DFT results

Within HSE06, SbB3O6 [R32] is found to have a ΔE_f of -2.17 eV atom⁻¹.

Within r2SCAN+rVV10, Nb3SeS3 [Cm] is found to have a net spin moment of 0.00 Bohr magnetons per atom.

Within r2SCAN+rVV10, Tl2ZnGeTe4 [I-42m] is found to have a shear modulus G of 16 GPa and an elastic modulus (E) of 40 GPa.

Rb10LaIr9O30 [R-3m] was studied in r²SCAN, where its density equals 6.43 g/cc, its signed distance to the hull of all other phases (positive above) equals -6 meV per atom and its cohesion energy equals 4.53 eV atom⁻¹.

Within r²SCAN, K3Na(SO4)2 [P-3m1] is found to have a net spin moment of 0.00 Bohr magnetons per atom.

Within HSE06, Sc2Sr3Te2O12 [R-3, rhombohedral] is found to have a calculated smallest direct gap of 4.84 eV.

Zn3Ca3Te2O12 garnet was studied in r2SCAN+rVV10, where its shear modulus G equals 62 GPa and its elastic modulus (E) equals 160 GPa.

Within r²SCAN, CoMn3V4 [Im-3m, cubic] is found to have a net spin moment of 0.23 Bohr magnetons per atom.